Compound	System	Functional	Remark	Result
Ru substituting for Mo at the coincidence interface of tetragonal MoSi2(110) with Ti-terminated TiN(111)	area per solute 0.71 nm², supercell with 4:9 surface cells, rotation angle 0.1°, in-plane strains in TiN of 0.9% and 0.6%	DFT (PBEsol)	the same calculation in r2SCAN missed its lab check; an idealized interface, with no sites tried inside the TiN; the conductor would break within itself first	Rice-Wang embrittlement energy per solute atom, signed negative for embrittlers and positive for cohesion enhancers, solute ending up on the MoSi2 fracture surface -0.77 eV
yttrium at the Σ5 (310)[001] symmetric tilt grain boundary in fcc copper	areal solute density 1/0.81 nm⁻²	r2SCAN meta-GGA	only its sign was checked against measurements	Rice-Wang embrittlement energy per solute atom, signed negative for embrittlers and positive for cohesion enhancers, solute at its lowest-energy site on either fracture surface 0.25 eV; ΔW_sep (solute at its lowest-energy fracture-surface site) 0.05 J m⁻²
interstitial N at the metastable form of the coincidence interface of IrAl(110) with O-terminated α-quartz SiO2(0001)	one solute atom per 1.27 nm², matched at 10:6 surface cells, rotated by 0°, SiO2 strained by 1.4% and -0.6%	r2SCAN meta-GGA	this method missed its lab check; an idealized interface, with no sites tried inside the SiO2; the partner has distorted; the clean interface may be only metastable; the host has moments that may be an artifact; the conductor would break within itself first; the fracture surfaces are metastable; the bare oxygen-rich face may have a lower form	Rice-Wang embrittlement energy per solute atom, signed negative for embrittlers and positive for cohesion enhancers, solute ending up on the IrAl fracture surface -0.63 eV
yttrium at the Σ7 (321)[-111] symmetric tilt grain boundary in body-centered cubic molybdenum	areal solute density 1/0.93 nm⁻²	RPBE	only its sign in r2SCAN was checked against measurements	ΔW_sep per solute atom (Rice-Wang), as-cleaved solute site, negative for embrittlement -0.72 eV
Nb segregant at the Σ11 (113)[1-10] STGB in fcc Rh	areal solute density 1/0.84 nm⁻²	r2SCAN meta-GGA	only its sign was checked against measurements	Rice-Wang embrittlement energy per solute atom, signed negative for embrittlers and positive for cohesion enhancers, solute at its lowest-energy site on either fracture surface -0.02 eV; ΔW_sep (solute at its lowest-energy fracture-surface site) 0.00 J m⁻²
S at the coincidence interface of Ir(111) with N-terminated wurtzite AlN(000-1)	one solute atom per 0.77 nm², matched at 4:3 surface cells, rotated by 30°, AlN strained by 1% and 1%	RPBE	the same calculation in r2SCAN missed its lab check; an idealized interface, with no sites tried inside the AlN; the fracture surfaces are metastable	Rice-Wang change in work of separation per solute atom, solute on the Ir fracture surface (negative if embrittling) -3.32 eV
interstitial H at the coincidence interface of B20 CoSi(001) with O-terminated α-quartz SiO2(0001)	area per solute 1.54 nm², supercell with 8:7 surface cells, rotation angle 0°, in-plane strains in SiO2 of 2.9% and 1.8%	DFT (PBEsol)	the same calculation in r2SCAN missed its lab check; an idealized interface, with no sites tried inside the SiO2; the partner has distorted; the host has moments that may be an artifact; the interface was relaxed in a higher electronic state; the conductor would break within itself first; the fracture surfaces are metastable; the bare oxygen-rich face may have a lower form	Rice-Wang embrittlement energy per solute atom, signed negative for embrittlers and positive for cohesion enhancers, solute ending up on the CoSi fracture surface -0.30 eV
Pd at the coincidence interface of Cu(111) with two sheets of graphene	one solute atom per 0.66 nm², matched at 12:13 surface cells, rotated by 16.1°, graphene strained by -1.5% and -1.5%	rev-vdW-DF2	the same calculation in r2SCAN missed its lab check; an idealized interface, with no sites tried inside the graphene	Rice–Wang ΔW_sep per solute atom (solute on the graphene fracture surface, < 0 if embrittling) 3.21 eV
Si at the coincidence interface of Ru(0001) with Ti(0001)	one solute atom per 1.01 nm², matched at 16:13 surface cells, rotated by 13.9°, Ti strained by 2.2% and 2.2%	r2SCAN meta-GGA	this method missed its lab check; an idealized interface, with no sites tried inside the Ti; a lower structure may exist; the conductor would break within itself first	Rice-Wang change in work of separation per solute atom, solute on the Ti fracture surface (negative if embrittling) 0.81 eV; ΔW_sep (solute on the Ti fracture surface) 0.13 J m⁻²
Si at the coincidence interface of Ir(111) with N-terminated WC-type TaN(0001)	one solute atom per 1.02 nm², matched at 16:13 surface cells, rotated by 13.9°, TaN strained by 2.7% and 2.7%	RPBE	the same calculation in r2SCAN missed its lab check; an idealized interface, with no sites tried inside the TaN; the fracture surfaces are metastable	Rice-Wang embrittlement energy per solute atom, signed negative for embrittlers and positive for cohesion enhancers, solute ending up on the TaN fracture surface 0.66 eV
Ru substituting for Sc at the coincidence interface of Al3Sc(111) with N-terminated WC-type TaN(0001)	one solute atom per 0.87 nm², matched at 1:4 surface cells, rotated by 0°, TaN strained by -1.6% and -1.6%	RPBE	the same calculation in r2SCAN missed its lab check; an idealized interface, with no sites tried inside the TaN; the conductor would break within itself first; the fracture surfaces are metastable	Rice-Wang embrittlement energy per solute atom, signed negative for embrittlers and positive for cohesion enhancers, solute ending up on the Al3Sc fracture surface -0.57 eV
interstitial H at the Si-terminated NiSi2(111)/N-terminated TiN(111) coincidence interface	area per solute 0.88 nm², supercell with 7:12 surface cells, rotation angle 10.9°, in-plane strains in TiN of -2.8% and -2.8%	RPBE	the same calculation in r2SCAN missed its lab check; an idealized interface, with no sites tried inside the TiN; the conductor would break within itself first; the fracture surfaces are metastable	Rice-Wang embrittlement energy per solute atom, signed negative for embrittlers and positive for cohesion enhancers, solute ending up on the NiSi2 fracture surface -0.71 eV
substitutional P_Si at the coincidence-site interface of C54-structure TiSi2(001) with TiN(111) terminated by N	1.38 nm² per solute atom, 7:19 coincidence of surface unit cells, 4.2° in-plane rotation, strain in TiN of -3.1% and -3.6%, a-axis shortest and c-axis longest	RPBE	the same calculation in r2SCAN missed its lab check; an idealized interface, with no sites tried inside the TiN; may depend strongly on the coverage; the host has moments that may be an artifact; the conductor would break within itself first; the fracture surfaces are metastable	Rice-Wang embrittlement energy per solute atom, signed negative for embrittlers and positive for cohesion enhancers, solute ending up on the TiSi2 fracture surface -1.00 eV
interstitial F at the coincidence interface of Pnma NiSi(010) with Ta-terminated WC-type TaN(0001)	area per solute 1.42 nm², supercell with 5:19 surface cells, rotation angle 7.4°, in-plane strains in TaN of 3.5% and -3%	r2SCAN meta-GGA	this method missed its lab check; an idealized interface, with no sites tried inside the TaN; the host has moments that may be an artifact; the conductor would break within itself first	Rice-Wang embrittlement energy per solute atom, signed negative for embrittlers and positive for cohesion enhancers, solute ending up on the NiSi fracture surface -2.40 eV; shift in the work of separation per unit interface area due to segregation, for cleavage leaving the solute on NiSi -0.27 J m⁻²
Co at the coincidence-site interface formed by joining Cu(111) to Mo(110)	1 solute per 1.11 nm², 10:8 surface unit cell match, twist angle 5.3°, Mo strain 0.3% and -1.7%	DFT (PBEsol)	the same calculation in r2SCAN missed its lab check; an idealized interface, with no sites tried inside the Mo; the conductor would break within itself first	Rice-Wang change in work of separation per solute atom, solute on the Mo fracture surface (negative if embrittling) 0.39 eV
Sc at the Cu/β-Si3N4 coincidence phase boundary, (111) plane of Cu against (0001) plane of β-Si3N4	area per solute 0.50 nm², supercell with 9:1 surface cells, rotation angle 0°, in-plane strains in Si3N4 of -0.3% and -0.3%	r2SCAN meta-GGA	this method missed its lab check; an idealized interface, with no sites tried inside the Si3N4; the conductor would break within itself first; the fracture surfaces are metastable; includes a transfer of charge that parted faces wouldn't have	Rice-Wang embrittlement energy per solute atom, signed negative for embrittlers and positive for cohesion enhancers, solute ending up on the Si3N4 fracture surface -1.08 eV; shift in the work of separation per unit interface area due to segregation, for cleavage leaving the solute on Si3N4 -0.35 J m⁻²